We ran HSE06 on interstitial H near the interface of amorphous La2O3 on amorphous SiO2 (1.6 Å into the amorphous La2O3 from interface 2, bonded to 1 La + 1 O at charge +1, bonded to 3 La at charge -1) (remark: one site in one model; the H stays a proton, with its electrons on the stack's own atoms; this method missed its lab check) and found that its 139La isotropic hyperfine interaction at the main spin-bearing atom, charge state 0 is 385.7 MHz.